Calculated properties

- 2H-MoS2 (P63/mmc) with Re on 3.12% of the Mo sites (5.8×10²⁰ cm⁻³), bulk layered crystal, periodic array of neutral dopants, at the undoped r2SCAN+rVV10 lattice, no spin-orbit coupling: LAK on r2SCAN+rVV10 geometries (remark: the same calculation in HSE06 missed its lab check) m*_opt ∥ c (undoped host, rigid bands, same n) 1.07 m_0, basal-plane (⊥ c) electron conductivity mass of the pristine host under equivalent rigid-band n-type doping 0.615 m_0
- γ-InSe (R3m) doped with Zn on 6.25% of the In sites (1.1×10²¹ cm⁻³), layered bulk, q = 0 dopants in a periodic supercell, site adjacent to 3 Se and 1 In on the −z side of its layer, cell fixed at the host r2SCAN+rVV10 lattice, dopant site 3m, spin-orbit coupling not included: TASK on r2SCAN+rVV10 geometries (remark: the same calculation in HSE06 missed its lab check; another form is close in energy, and other methods may prefer it) optical effective mass along c of the undoped host in the rigid-band approximation at the same hole concentration 0.356 m_0, Drude optical mass transverse to c for the rigid valence bands of the undoped host with the same number of holes 1.32 m_0
- crystalline GaAlAs2 (P-4m2) with 6.8×10²⁰ cm⁻³ of Zn impurities at 6.25% Al-site occupancy, ordered alloy, neutral dopants in a periodic supercell, undoped r2SCAN lattice parameters, without SOC: r2SCAN (remark: the same calculation in HSE06 missed its lab check) optical effective mass along c of the undoped host in the rigid-band approximation at the same hole concentration 0.482 m_0, Drude optical mass transverse to c for the rigid valence bands of the undoped host with the same number of holes 0.485 m_0
- crystalline InGaZnO4 (R3m) containing 4.9×10²⁰ cm⁻³ of substitutional Ta on 4% of the Ga positions, Ga and Zn ordered into separate layers, periodic impurities in the neutral charge state, lattice vectors from r2SCAN before doping, SOC off: TASK on r2SCAN geometries (remark: the same calculation in HSE06 missed its lab check) m*_opt ∥ c (undoped host, rigid bands, same n) 0.444 m_0, basal-plane (⊥ c) electron conductivity mass of the pristine host under equivalent rigid-band n-type doping 0.415 m_0
- HfS2:Cl (space group P-3m1) with Cl substituting 5.56% of S, [Cl_S] = 1.7×10²¹ cm⁻³, non-SOC calculation, bulk layered phase, ordered array of charge-neutral dopants, undoped lattice constants from r2SCAN+rVV10: TASK on r2SCAN+rVV10 geometries (remark: the same calculation in HSE06 missed its lab check) m*_opt ∥ c (undoped host, rigid bands, same n) 7.54 m_0, basal-plane (⊥ c) electron conductivity mass of the pristine host under equivalent rigid-band n-type doping 0.505 m_0
- GaAlAs2 (space group P-4m2) with 6.25% of the As atoms replaced by Se (1.4×10²¹ cm⁻³), ordered alloy, neutral dopants in a periodic supercell, undoped r2SCAN lattice parameters, without SOC: LAK on r2SCAN geometries (remark: the same calculation in HSE06 missed its lab check) m*_opt ∥ c (undoped host, rigid bands, same n) 0.424 m_0, basal-plane (⊥ c) electron conductivity mass of the pristine host under equivalent rigid-band n-type doping 0.369 m_0
- R3m γ-InSe with 3.12% Si_In (Si concentration 5.3×10²⁰ cm⁻³), bulk layered host, neutral dopants in periodic supercell geometry at the site neighboring 3 Se and 1 In (top half of the layer in z), lattice held at undoped r2SCAN+rVV10 values, site sym. 3m, w/o SOC: TASK on r2SCAN+rVV10 geometries (remark: the same calculation in HSE06 missed its lab check; another form is close in energy, and other methods may prefer it) m*_opt ∥ c (undoped host, rigid bands, same n) 0.389 m_0, basal-plane (⊥ c) electron conductivity mass of the pristine host under equivalent rigid-band n-type doping 0.402 m_0